Computed values

r2SCAN gives an O vacancy near the interface of SiO$_2$ on the ±c polar faces of 4H-SiC (3.5 Å into the amorphous SiO2 from interface 1, the Si face, (0001), of 4H-SiC against SiO2, total charge 0, reaction: Si-Si + a free H atom → Si• + H-Si, or a bridge of H) (remark: one path at one site in one model; the start is hardly a minimum; the reactants have a lower arrangement; not checked against measurements) a relative energy of the initial state, neutral site plus free H atom as reference of 0.23 eV.
HISS predicts that O-vacancy defect near the interface between GeO$_2$ and Ge(001) (5.1 Å into the amorphous GeO2 from interface 2, total charge 0, reaction: Ge-Ge + a free H atom → Ge• + H-Ge, or a bridge of H) (remark: one path at one site in one model; the start is hardly a minimum; not checked against measurements) has a relative energy of the initial state, neutral site plus free H atom as reference of 0.02 eV.